First-principles data

Q: What does r2SCAN+rVV10 give for RbInBr2 [Pmmn]?
A: The splitting of the top two valence bands is 0.00 eV.

Task: estimate the DFT (r2SCAN) result for Sc2(CN2)3 [C2/m].
Answer: ΔHf -0.80 eV/atom

Task: estimate the DFT (r2SCAN) result for SrLaNi2Sb2 [P-3m1].
Answer: imaginary part of the interband dielectric function at 0.5 eV 39, imaginary part of the interband dielectric function at 0.75 eV 24, imaginary part of the interband dielectric function at 1 eV 17, imaginary part of the interband dielectric function at 1.25 eV 10, imaginary part of the interband dielectric function at 1.5 eV 12 and imaginary part of the interband dielectric function at 2 eV 10

Q: What does DFT (r2SCAN) give for Ba2SrCu3F14 [C2/c]?
A: The EFG Vzz (Ba) is -4.94 ×10²¹ V/m², the asymmetry parameter of the electric field gradient at Ba is 0.55, the magnitude of CQ(Ba) is 28.2 MHz, the frequency of the uppermost Ba NQR line is 14.8 MHz, the EFG Vzz (Sr) is -3.58 ×10²¹ V/m² and the asymmetry parameter of the electric field gradient at Sr is 0.63.

Task: estimate the DFT (r2SCAN) result for Pd7BiTe2 [I4/mmm] (remark: metallic, and in good metals electrons carry most of the heat).
Answer: Pugh's ratio B/G 6.44, longitudinal acoustic velocity 3.73 km s⁻¹, transverse acoustic velocity 1.34 km s⁻¹, Debye sound velocity vD 1.52 km s⁻¹, Debye temperature θD 170 K and κ_min 0.50 W/(m K)

Task: estimate the DFT (r2SCAN) result for Sc3RuC4 [C2/m].
Answer: ε′(633 nm) 8.6 and imaginary relative permittivity (2nk) at 633 nm 15

Task: estimate the DFT (r2SCAN) result for Ag6CrF12 [R-3].
Answer: plasma frequency 0.51 eV, Fermi velocity vF (rms) 0.82 ×10⁵ m/s, ρλ 165 ×10⁻¹⁶ Ω m², minimum unscreened plasma frequency 0.32 eV, maximum plasma frequency 0.59 eV and ρλ product along the best axis 128 ×10⁻¹⁶ Ω m²

Q: What does r2SCAN+rVV10 give for K3Ce2ScS6 [C2/m]?
A: The V/N is 26.2 Å³/atom.

Task: estimate the DFT (r2SCAN) result for CrMnRhGe [F-43m].
Answer: Cr 3d PDOS at EF (states/eV/Cr atom) 0.75, Mn 3d PDOS at EF (states/eV/Mn atom) 0.16, Rh 4d PDOS at EF (states/eV/Rh atom) 0.49, Ge 4s PDOS at EF (states/eV/Ge atom) 0.017 and Ge 4p PDOS at EF (states/eV/Ge atom) 0.18

Q: What does r2SCAN+rVV10 give for Cs3La2PuTe6 [C2/m]?
A: The ΔHf is -1.66 eV/atom.

Task: estimate the r2SCAN+rVV10 result for B2S3 [P2_1/c].
Answer: m*_DOS,h 2.3 m_0, effective density of states in the valence band at 300 K 9e+19 per cm³ and splitting of the top two valence bands 0.00 eV

Q: What does r2SCAN+U shifted to the HSE06 gap give for VSb2F8 [C2/c]?
A: The n∞ is 1.55, the high-frequency dielectric constant is 2.41, the index of refraction at 589 nm is 1.58, the zero-frequency electronic birefringence Δn(0) is 0.028, the birefringence Δn at 589 nm is 0.030 and the Abbe value is 30.